Simulation summary

RPBE + dilute-defect thermodynamics gives one excess Al atom in tetragonal copper dialuminide (CuAl$_2$) (space group No. 140) (in a Cu site, the original Cu pushed off it) (remark: not checked against measurements) a low-temperature effective formation energy at exact stoichiometry of 1.30 eV.
r2SCAN + dilute-defect thermodynamics predicts that one excess Sc atom in cubic AlSc (space group No. 221) (in an Al site, the original Al pushed off it) (remark: not checked against measurements; may not be converged with the cell's size; may depend on the cell's size; it's magnetic in only some functionals) has a low-temperature effective formation energy at exact stoichiometry of 4.18 eV.